Computed values

the reaction Ru(CH2CHCH2)* + O* → Ru(CH2CHCH)* + OH* on Ru(0001) was studied in r²SCAN+rVV10//rev-vdW-DF2 (remark: this method puts whole depositions too far uphill), where its reaction energy (each species adsorbed separately) equals 0.45 eV.

Within optB88-vdW//rev-vdW-DF2, the reaction CH3C(CH3)NCCH2* → CH3C(CH2)NCCH2* + H* on Si-terminated NiSi2(111) (remark: not checked against measurements) is found to have a reaction energy (each species adsorbed separately) of 0.03 eV.